- NbWO5 (I4mm), under 3 GPa: PBEsol atomic volume 17.9 Å³ per atom